DFT results

According to r2SCAN+rVV10, the reaction Sr(NH2)2* → Sr vacancy + Sr(NH2)2(g) at a top Sr atom (originally bonded to 7 F) on (111) SrF2 (periodic surface cell, 1.29 nm² in area) (remark: not checked against measurements) has an energy change on desorption of the etch product of 6.12 eV.

At the ωB97M-V//r2SCAN+rVV10 level, the reaction Zr(OCH3)* + 3 F* → Zr vacancy + ZrF3(OCH3)(g) at a top Zr atom (originally bonded to 6 F; already out on the surface, 6.4 Å from its lattice site) on fluorinated (-111) surface of monoclinic ZrO2 with 18.0 F atoms per nm² (rebuilt surface geometry, in-plane cell area 1.33 nm²) (remark: not checked against measurements; includes a rearrangement of the surface; the surface has many rebuilt forms, and lower ones may exist; the surface is metastable, as it has a lower form) shows an energy change on desorption of the etch product of 2.87 eV.

According to rev-vdW-DF2//r2SCAN+rVV10, the reaction Cu(NH3)2* + Br* → Cu vacancy + CuBr(NH3)2(g) at a top Cu atom (originally bonded to 3 Br) on (110) CuBr (periodic surface cell, 1.78 nm² in area) (remark: not checked against measurements; a state is an ion pair, not a neutral adsorbed molecule; the whole slab distorted, so it may not be the real surface) has an energy change on desorption of the etch product of 2.07 eV.

At the rev-vdW-DF2//r2SCAN+rVV10 level, the reaction Al(NH3)* + 3 F* → Al vacancy + AlF3(NH3)(g) at a top Al atom (originally bonded to 5 F) on amorphous AlF3 model (periodic surface cell, 1.39 nm² in area) (remark: not checked against measurements; a state may be metastable; one site of one small amorphous model) shows an energy change on desorption of the etch product of 3.29 eV.